r2SCAN+rVV10 predicts that a top Al atom (originally bonded to 3 F and 3 O) carrying 3 OiPr (the surface has 3 F fewer) on F-terminated α-Al2O3(0001) (10.2 F/nm²) (surface: rebuilt, cell area: 1.37 nm²) (remark: the surface has many rebuilt forms, and lower ones may exist) has a Bader charge of the Al atom of 2.60 e, a sum of the Bader charges of the ligands of -2.52 e, a displacement of the Al atom away from the surface of 0.13 Å, a shortest bond length between the Al atom and the surface of 1.95 Å and a number of surface bonds retained by the Al atom of 3.
DFT (r2SCAN) gives Al at an interstitial site (Al_i) in cubic ordered Mg0.25Zn0.75Se in P-43m (ordered phase of the alloy) (remark: the guest may have taken a host atom's site) a QTAIM charge of the Al atom with the defect in the +1 charge state of 2.17 e.
r2SCAN+rVV10 predicts that a top Al atom (originally bonded to 6 F) carrying 2 NMe3 on six-coordinate site of α-AlF3(01-12) (cell area 1.92 nm²) (remark: a state may be metastable) has a Bader charge of the Al atom of 2.60 e, a sum of the Bader charges of the ligands of 0.16 e, a displacement of the Al atom away from the surface of 2.32 Å, a shortest bond length between the Al atom and the surface of 1.86 Å and a number of surface bonds retained by the Al atom of 3.
r2SCAN+rVV10 gives interstitial Al in stibnite Sb2S3 in Pnma a QTAIM charge of the Al atom with the defect in the +3 charge state of 2.36 e and a QTAIM charge of the Al atom with the defect in the +1 charge state of 2.25 e.